DFT results

Q: What does DFT-PBE give for ZrTaC2 (space group Imma)?
A: The density of states within about 0.4 eV of the Fermi energy is 0.271 states/eV per atom.

Task: estimate the DFT-PBE result for NbMoPt4Si6 (space group Pm) (-1.5% uniaxial strain along [010], other dimensions held).
Answer: density of states within about 0.4 eV of the Fermi energy 0.230 states/eV per atom, elastic strain energy 3.084 meV atom⁻¹ and tension-positive uniaxial stress -4.426 GPa

Q: What does DFT-PBEsol give for monoclinic ordered NiGe₀.₁₂₅Si₀.₈₇₅ (space group Pm, no. 6) (biaxial ε∥ = -3%, (100) plane)?
A: The density of states within about 0.4 eV of the Fermi energy is 0.270 states/eV per atom, the elastic strain energy is 19.40 meV atom⁻¹ and the direction-averaged in-plane stress σip (positive for tension) is -8.578 GPa.

Q: What does DFT (LDA) give for tetragonal Co9 Fe2 Pt1 (space group P4/mmm, no. 123) (remark: doubtful)?
A: The density of states within about 0.4 eV of the Fermi energy is 1.491 states/eV per atom, the spin polarization near the Fermi level is -13.46 % and the highest spin moment of any atom is 2.098 μ_B.